{"compound": "the reaction Ni(CH2CHCH2)2(g) + 2/3 Si3H8(g) → NiSi2(s) + 3 C2H2(g) + 14/3 H2(g)", "method": "rev-vdW-DF2", "remark": "this method missed its lab check, putting depositions too far uphill", "reaction energy without zero-point or thermal corrections [eV]": 4.66, "thermodynamic driving force as ΔG of reaction at 200 °C, each gas at 1 bar [eV]": 0.35, "thermodynamic driving force as ΔG of reaction at 300 °C, each gas at 1 bar [eV]": -0.40, "thermodynamic driving force as ΔG of reaction at 400 °C, each gas at 1 bar [eV]": -1.17}
{"compound": "InGaZnO4 in the amorphous state", "system": "Zn atom (bonded to 4 O; 3.93 Å from the defect) at an O vacancy (charge 0; the missing O was bonded to 1 Ga and 3 Zn; nearest metals Zn at 1.7 Å, Zn at 1.8 Å, Ga at 1.8 Å, Zn at 2.6 Å and In at 3.4 Å)", "method": "HSE06 on r²SCAN geometries", "remark": "such values missed their lab check; a learned potential made the glass", "⁶⁷Zn NQCC (C_Q) [MHz]": 15.7}
{"compound": "p(2×2) asymmetric-dimer reconstruction of clean Si(100)", "system": "surface Si atom (bonded to 3 Si, and to S of the adsorbate; 0.5 Å below the adsorbate-free surface's top heavy atom) beside intact adsorbed H2S, at a coverage of 0.85/nm²", "method": "r²SCAN ΔSCF on r²SCAN+rVV10 geometries", "remark": "its lab check passed, but had no case like this; at best metastable, as a reacted form is lower", "E_B(Si 2p3/2) (adsorbate-free surface E_vac = 0, calibrated to one experimental line) [eV]": 104.94, "Si 2p3/2 relative binding energy (substrate line set to zero) [eV]": 0.69, "Si 2p3/2 XPS shift due to initial-state effects, measured from the substrate's own peak [eV]": 0.62, "Si 2p3/2 final-state shift vs. the substrate line [eV]": 0.07}
{"compound": "gas-phase dissociative electron attachment e⁻ + NMe2Pr → (CH3)2NCH2CH2 + CH3⁻", "system": "parent molecule: N,N-dimethylpropylamine", "method": "ωB97M-V//ωB97X-D3(BJ)", "remark": "not checked against measurements", "thermochemical threshold at 0 K [eV]": 3.73}
{"compound": "Si substituting for Ni at the coincidence interface of NiAl(110) with Si-terminated 3C-SiC(111)", "system": "areal solute density 1/1.16 nm⁻², commensurate 10:14 surface cells, θ = 10.9°, ε(SiC) = 1.4%, -0.6%", "method": "RPBE", "remark": "the same calculation in r2SCAN missed its lab check; an idealized interface, with no sites tried inside the SiC", "change in Griffith work of interfacial separation per solute atom (Rice-Wang, negative if embrittling), solute on the NiAl fracture surface [eV]": -0.31}
{"compound": "bare TiO2 anatase (101) surface", "method": "HSE06 ΔSCF on r²SCAN+rVV10 geometries", "remark": "its calibration, in a metal, may not carry over", "Ti 2p3/2 core ionization energy at an interior site around 6 Å deep (from the vacuum level, calibrated to one experimental peak) [eV]": 463.70}
{"compound": "H2 interstitial in amorphous Ga-Zn oxide with a cation ratio of Ga:Zn = 5:1", "system": "vs. gas-phase H2, Fermi level set to the CB edge", "method": "HISS", "remark": "a learned potential made the glass; not checked against measurements", "σ(E_form) over void-adjacent sites (intact H2, q = 0) [eV]": 0.10}
{"compound": "InP (F-43m) with Sn replacing 1.56% of the In atoms (3.1×10²⁰ cm⁻³)", "system": "regular array of uncharged dopant atoms, r2SCAN+rVV10-optimized cell of the undoped host, spin-orbit effects omitted", "method": "TASK on r²SCAN geometries", "remark": "not checked against measurements; its carriers are neither clearly free nor bound; the conduction band edge is ill-defined", "shift ΔE of the lowest CBM-derived majority-spin level upon doping [eV]": -0.125, "spectral weight of the lowest majority-spin level of the split conduction band minimum [%]": 76, "ΔE on doping (2nd-lowest sublevel of the split CB edge, majority spin) [eV]": 0.230, "spectral weight of the second-lowest level into which the conduction band edge splits (majority spin) [%]": 22}
{"compound": "dissociative electron attachment to gas-phase MoOCl(OH) yielding MoCl(OH)⁻ + O", "method": "B2GP-PLYP-D3(BJ)//ωB97X-D3(BJ)", "remark": "not checked against measurements", "thermochemical threshold at 0 K [eV]": 5.45}
{"compound": "amorphous phase of In-Ga-Zn-O with 3:1:1 cation stoichiometry", "system": "O atom (bonded to 3 In; 3.46 Å from the defect) at an O vacancy (charge 0; the missing O was bonded to 2 In and 2 Zn; nearest metals In at 1.8 Å, Zn at 2.0 Å, Zn at 2.1 Å, In at 2.4 Å and Zn at 3.2 Å)", "method": "HSE06 on r²SCAN geometries", "remark": "such values missed their lab check; a learned potential made the glass", "NQCC C_Q for ¹⁷O [MHz]": 6.29}
{"compound": "AsF5 in solid form", "system": "crystalline molecular solid, P63/mmc symmetry, primitive-cell Z = 2", "method": "rev-vdW-DF2", "density [g cm⁻³]": 3.079, "lattice constant a [Å]": 5.767, "lattice constant c [Å]": 6.363, "lowest optical phonon frequency at Γ [cm⁻¹]": 13}
{"compound": "surface reaction PF3_ads → PF2_ads + F_ads on NiSi(111), Ni/Si termination", "method": "r²SCAN+rVV10//rev-vdW-DF2", "remark": "not checked against measurements", "ΔE_r (each adsorbed species calculated separately) [eV]": -1.18}
{"compound": "dissociative electron attachment to gas-phase MoCl2(CO)2 yielding Cl⁻ and MoCl(CO)2", "method": "ωB97M-V//ωB97X-D3(BJ)", "remark": "not checked against measurements; a ground state's spin is unsure", "thermochemical threshold at 0 K [eV]": 0.40}
{"compound": "3C-carborundum", "space_group": "F-43m, No. 216", "system": "point defect Au_Si, neutral defect with 3 unpaired electrons, concentration 1 × 10²⁰ cm⁻³", "method": "r²SCAN + T-matrix and Boltzmann transport", "remark": "this method missed its lab check; leaves out scattering by the defect's spin or reorientation", "LTC at room temperature with a 20 nm boundary MFP [W/(m K)]": 30.3, "LTC at room temperature with a 100 nm boundary MFP [W/(m K)]": 68.1, "LTC at room temperature with a 1000 nm boundary MFP [W/(m K)]": 108}
{"compound": "amorphous In-Ga oxide (In:Ga = 1:1)", "system": "Ga atom (neighbours O at 1.86, 1.88, 1.90, 1.98 and 1.98 Å; nearest metal Ga at 2.88 Å; 3.92 Å from the defect) at an O vacancy (charge +2; the missing O was bonded to 2 In and 1 Ga; nearest metals In at 2.1 Å, In at 2.7 Å, Ga at 3.0 Å, Ga at 3.1 Å and Ga at 3.2 Å)", "method": "r²SCAN ΔSCF", "remark": "not checked against measurements; a learned potential made the glass; includes a lasting rearrangement of the glass; without the cell's charged background, about 0.2 eV higher per unit of positive charge", "ΔBE(Ga 2p) relative to the Ga mean in the defect-free film [eV]": -0.39}
{"compound": "OH⁻-mediated Si–Ge bond scission in the SiGe model cluster Si(GeH3)(OH)2-GeH3 in water", "system": "3 additional explicit H₂O, etchant at 1 mol L⁻¹, associative reaction path", "method": "DLPNO-CCSD(T)/CBS//B3LYP-D4 plus ωB97M-V/SMD solvation", "remark": "this method missed its lab check; ωB97M-V's barriers for Ge and SiGe are far above those from measured etch rates", "maximum Gibbs energy rise from the reactants or any minimum to a later transition state at 25 °C [kJ/mol]": 55.8, "common logarithm of the transition-state theory (TST) rate per bond per second in 1 molar etchant at 25 °C": 3.0}
{"compound": "Al substituted at the Cu position in non-crystalline Cu50Ta50", "system": "average over sites", "method": "r²SCAN", "remark": "not checked against measurements; a learned potential made the glass; only 2 sites gave a value", "substitution energy with bulk Al and bulk Cu as reference states [eV]": -0.66}
{"compound": "dissociative electron attachment to gas-phase GeOBr yielding GeO⁻ + Br", "method": "ωB97M-V//ωB97X-D3(BJ)", "remark": "not checked against measurements", "thermochemical threshold at 0 K [eV]": 0.57}
{"compound": "initially unpassivated molybdenum (100) surface with sulfur adsorbed to an areal density of 2.5 atoms/nm²", "system": "reaction 1/2 S2(g) → S(surface), in-plane supercell area: 0.79 nm2", "method": "r²SCAN+rVV10", "remark": "this method missed its lab check; r2SCAN+rVV10's magnetism here may be an artefact", "average ΔE of reaction over the coverage range from zero to the present coverage [eV]": -4.57, "average ΔE of reaction over the coverage range from 1.3 per nm² to the present coverage [eV]": -4.72}
{"compound": "WSF2 + F⁺ + 2e⁻ channel in the electron ionization of gas-phase WSF3", "method": "ωB97M-V//ωB97X-D3(BJ)", "remark": "not checked against measurements", "thermochemical threshold at 0 K [eV]": 22.26}
{"compound": "pristine Ru(0001)", "system": "ordered monolayer of the thiol C12H10S (R-SH → RS* + ½ H2, R = biphenyl-4-yl), 2-molecule cell, 4.54 molecules/nm²", "method": "optB88-vdW on rev-vdW-DF2 geometries", "remark": "this kind of calculation missed its lab check; such changes were mostly too negative; noisy by about 0.05 eV", "ΔΦ [eV]": -2.04}
{"compound": "gas-phase dissociative electron attachment e⁻ + GeMe3(CH2tBu) → GeMe3 + CH2tBu⁻", "method": "ωB97M-V//ωB97X-D3(BJ)", "remark": "not checked against measurements", "thermochemical threshold at 0 K [eV]": 3.20}
{"compound": "single Mg atom on Se-deficient freestanding monolayer 1H-WSe2, one Se atom removed from the top surface", "system": "adsorption geometry, approach from the underside", "method": "r²SCAN+rVV10", "atoms-in-molecules (AIM) charge on Mg [e]": 0.98, "Hirshfeld moment on Mg [Bohr magnetons]": 0.65, "total magnetisation [Bohr magnetons]": 0, "nearest-neighbor Mg–Se distance [Å]": 2.71}
{"compound": "bimolecular gas-phase insertion step SiH2 + SiH2Cl2 → SiH3SiHCl2", "method": "CCSD(T)//ωB97X-D3(BJ)", "enthalpy of reaction at 298 K [kJ/mol]": -221.8}